Computed values

## the reaction HCOOH* → CHOH* + O* on Mo(110) precovered with 6.2 O per nm², 1.12 nm² cell
harmonic transition-state theory on r²SCAN+rVV10//rev-vdW-DF2 results
remark: the same calculation in rev-vdW-DF2 missed its lab check on clean surfaces' barriers; the layer rearranges into a higher form than its reference, and a lower one may exist; the barrier may be too high, as the path starts above the reactants' lowest state
log10 of the forward rate coefficient in s⁻¹ at 200 °C: 9.2
log10 of the forward rate coefficient in s⁻¹ at 300 °C: 9.9
log10 of the forward rate coefficient in s⁻¹ at 400 °C: 10.4

## step Al(acac)_ad → Al_ad + acac_ad on the Ru(0001) slab, acac: acetylacetonate
harmonic transition-state theory on optB88-vdW//rev-vdW-DF2 results
remark: the same calculation in rev-vdW-DF2 missed its lab check on barriers; DFT didn't follow the whole path
log10 of the forward rate coefficient in s⁻¹ at 200 °C: -0.1
log10 of the forward rate coefficient in s⁻¹ at 300 °C: 2.2
log10 of the forward rate coefficient in s⁻¹ at 400 °C: 3.8
log10 of the backward rate constant in site⁻¹ s⁻¹ at 300 °C and unit coverages: 10.2